DFT results

- Fm-3m HfC(100) on Fm-3m ZrC(100): r2SCAN+rVV10 work of separation 4.18 J/m², shortest distance across 2.32 Å, contact potential 0.164 eV
- tetragonal GeO₂ (110)/orthorhombic Ba₃P₄ (010), coincidence cell 2: r2SCAN+rVV10 work of separation 1.17 J/m², shortest distance across 2.50 Å, interface dipole 2.81 eV
- cubic Ba₂MgWO₆ (110)/cubic GaAs (110): r2SCAN+rVV10 work of separation 0.698 J/m², shortest distance across 1.94 Å, interface dipole -1.32 eV
- AlB2-type YSi₂ (10-11)/trigonal CaMg₂As₂ (0001): r2SCAN+rVV10 (remark: this method failed a lab check: work of separation) work of separation 0.950 J/m²
- orthorhombic MoO₃ (100)/anti-PbCl2-type Cs₂S (100): r2SCAN+rVV10 work of separation 0.940 J/m², shortest distance across 2.97 Å, interface dipole 4.93 eV
- rhombohedral NaInSe₂ (10-14)/defect chalcopyrite ZnIn₂Se₄ (100): r2SCAN+rVV10 work of separation 0.224 J/m², shortest distance across 2.94 Å, interface dipole 0.0907 eV
- tetragonal TiAl₃ (112)/rhombohedral GeTe (11-20), coincidence cell 2: r2SCAN+rVV10 (remark: this method failed a lab check: work of separation) work of separation 1.30 J/m²
- B2 ErMg (110)/monoclinic Cu₂GeS₃ (010): r2SCAN+rVV10 (remark: this method failed a lab check: work of separation) work of separation 2.70 J/m²
- trigonal ZrSe₂ (0001)/hexagonal BN (0001): r2SCAN+rVV10 work of separation 0.308 J/m², shortest distance across 3.43 Å, interface dipole 0.239 eV
- Pm-3m Cu3Au(111) on P41212 TeO2(100): r2SCAN+rVV10 (remark: this method failed a lab check: work of separation) work of separation 0.540 J/m²
- tetragonal SrS₂ (112)/cubic NaBr (100): r2SCAN+rVV10 work of separation 0.394 J/m², shortest distance across 2.95 Å, interface dipole 0.0857 eV
- orthorhombic Ag₂O₃ (010)/tetragonal CuGaS₂ (110): r2SCAN+rVV10 work of separation 2.28 J/m², shortest distance across 1.87 Å, interface dipole 0.794 eV